First-principles data

At the DFT-r2SCAN level, TiTaGeSi3 in C2 shows a mean distance from the Ta site to its 10 nearest neighbours of 2.720 Å. At the DFT-r2SCAN level, TaWGeSi3 in Cm shows a mean distance from the Ta site to its 10 nearest neighbours of 2.692 Å.